DFT results

When the reaction 1/2 F2(g) → F(surface) on initially clean, unterminated 4H-SiC(11-20) after adsorbing 3.7 nm⁻² of F (1.07 nm² cell) is calculated with RPBE//r2SCAN+rVV10 (remark: r2SCAN+rVV10 missed its lab check on metals), the mean reaction energy (from zero up to this coverage) is -4.11 eV and the mean reaction energy (from 1.9 per nm² up to this coverage) is -4.10 eV.
We ran rev-vdW-DF2//r2SCAN+rVV10 on the reaction HF(g) → HF(surface, split or whole) on GaN(10-10) with one F atop each top-layer Ga and one H atop each top-layer N, after 4.1 HF/nm² uptake (0.99 nm² cell) (remark: not checked against measurements; a rebuilt layer, which a real surface needn't reach) and found that its mean reaction energy (from zero up to this coverage) is -0.58 eV and its mean reaction energy (from 2.0 per nm² up to this coverage) is -0.66 eV.